Calculated properties

Ta7C6 (I4/mmm) / DFT-r2SCAN / density: 14.52 g/cm^3 / E_hull (compound itself excluded from the hull): 74 meV atom⁻¹ / cohesive energy Ec: 8.44 eV atom⁻¹ / electronic density of states at the Fermi level N(EF): 0.36 per eV per atom
Rb3Mg3CH3Cl8 (Pmm2) / r2SCAN+rVV10 / density: 2.81 g/cm^3 / E_hull (compound itself excluded from the hull): 39 meV atom⁻¹ / cohesive energy Ec: 3.59 eV atom⁻¹